compound & symmetry & system & functional & remark & highest-frequency Γ mode without LO–TO splitting [1/cm] \\
\hline
SrAl2Te4 & I422 & on the lattice of BaAl2Te4 & rev-vdW-DF2 & without LO-TO splitting & 340 \\
CaCl2 & Fm-3m & +3% biaxial strain in the (001) plane & AM05 & without LO-TO splitting & 194 \\